Re3Fe (space group P63/mmc), on the lattice of Mn3Fe by PBEsol → average nearest-neighbor distance 2.403 Å, avg. NN distance at the Re site (12 neighbors) 2.434 Å
Pd5AuBi4 (space group Immm), +1.5% shear strain between [010] and [001] by r2SCAN → average nearest-neighbor distance 2.803 Å, shortest bond length from Bi to its first coordination sphere 2.792 Å, longest Bi–X distance (X = first-shell neighbor) 3.026 Å